Simulation summary

Pb3MgNb2O9 (P-3m1)
functional: r2SCAN+rVV10
E_form: -2.35 eV atom⁻¹

Zn5SSe2Te2 (Cm)
functional: Stillinger-Weber (force field)
atomic volume: 24.5 Å³/atom

CdO (F-43m), (110) surface, 3.6 Å film
functional: r²SCAN
valence band maximum below the vacuum level: 5.86 eV

HfZrSiGeO8 (I-4)
functional: MACE-MPA-0 (machine-learned potential)
Debye temperature (elastic): 564.7 K

NaSnS2 (R-3m)
functional: GGA-PBEsol
mean density of states in a window of roughly ±0.2 eV centred on EF: 0.517 states/eV per atom
mean carrier speed at the Fermi energy: 3.628 10⁵ m/s

CuPt-ordered Ga0.5Al0.5As
functional: GGA-PBE
a: 4.057 Å
c lattice constant: 19.87 Å

wurtzite MgO, (10-10) slab, 5.7 Å thick film
functional: MS2
remark: doubtful: it includes the strain energy of another functional's geometry
surface energy γ: 1.42 J/m^2
measured: MgO (Fm-3m): mean surface energy = 1 J/m² (298 K)

Sn2SiGe3N8 (Pm)
functional: GGA-PBEsol
remark: doubtful
harmonic average of the effective mass of holes over crystal directions: 3.550 m₀

ordered Ta0.5Nb0.5P (P-6m2), (11-20) slab, 10.0 Å thick film
functional: r²SCAN
WF: 4.02 eV

PdNiGeSi (Pmc21), (010) slab, 5.9 Å thick film
functional: RPBE
remark: doubtful: it includes the strain energy of another functional's geometry
surface energy γ: 1.19 J/m^2

InN (F-43m)
functional: GGA-PBE
a: 5.052 Å
measured: a = 4.98 Å (cubic, 300 K)

BAlN2 (P-4m2), germanium on the aluminum site (Ge_Al), -1% biaxial strain in the (001) plane (indexed on the ordered cell), 1 in 8
functional: GGA-PBEsol
substitution energy E_sub: 4.26 eV